SevenNet-l3i5 (machine-learned potential) predicts that Ti3Zr2N5 [C2/m] (ε = +2.4% along [001], all other strain components zero) has a total energy per atom referenced to zero strain of 7.341 meV per atom and a σ_uniaxial (tensile > 0) of 8.999 GPa.

PET-OMAD-S (machine-learned potential) gives ZrSi2 [Cmcm] (+3.6% biaxial strain in (001), no Poisson relaxation) a total energy per atom referenced to zero strain of 33.54 meV per atom and a ⟨σ_∥⟩ (tension positive) of 8.532 GPa.